PbPS3, sheet / HSE06 / CBM depth below vacuum 3.83 eV
Sn2S3Se, sheet / PBE (remark: doubtful) / CBM depth below vacuum 5.49 eV
WTe2, sheet, +1.6% uniaxial strain in its plane, at right angles to a shortest lattice vector, other dimensions held / PW91 / CBM depth below vacuum 3.84 eV
Ge2SSe, sheet, +2% in-plane biaxial strain / PBE (remark: doubtful) / CBM depth below vacuum 3.40 eV
SnSe2, sheet / r2SCAN / CBM depth below vacuum 5.23 eV
WSeTe, sheet / PBE (remark: doubtful) / CBM depth below vacuum 4.06 eV
Bi2Te3, sheet / revPBE+D3 / CBM depth below vacuum 4.25 eV
Sn4N4Cl3Br, sheet / HSE06 (remark: doubtful) / CBM depth below vacuum 4.63 eV
InGaTe2, sheet / HSE06@PBE (remark: doubtful) / CBM depth below vacuum 3.58 eV
SbNbC2, sheet, uniaxial strain εyy = +1.2%, y in-plane and ⊥ shortest lattice vector / HSE06@PBE (remark: doubtful) / CBM depth below vacuum 4.75 eV
PbSe, sheet, uniaxial strain εyy = +0.5%, y in-plane and ⊥ shortest lattice vector / HSE06 / CBM depth below vacuum 3.02 eV
HfSn3S7Se, sheet, at the lattice parameters of TiSn3S7Se / PBE / CBM depth below vacuum 5.78 eV
ZnH2O2, sheet / PBEsol / CBM depth below vacuum 1.51 eV
Pt4Se3S3Te2, sheet / LDA (remark: doubtful) / CBM depth below vacuum 4.98 eV
SnS, sheet, +3.2% uniaxial strain along a shortest lattice vector, other dimensions held / PBEsol (remark: doubtful: the k-points may have missed a band edge, or a crossing of bands) / CBM depth below vacuum 3.40 eV
GeBi2Te4, sheet, +3% in-plane biaxial strain / HSE06 (remark: doubtful) / CBM depth below vacuum 5.43 eV